Simulation summary

Compound	Space group	System	Method	Remark	Rough share of the projected density of states at the Fermi level (on Ni) [%]	Rough share of the projected density of states at the Fermi level (on Si) [%]	Rough share of the projected density of states at the Fermi level (on F) [%]
NiSi2	Fm-3m	randomly placed F atoms on Si sites, 5.8 per 100 lattice sites, or 9% of the Si sites	r²SCAN on PBEsol geometries	many defects may have changed form on relaxing; not fully relaxed	67	30	3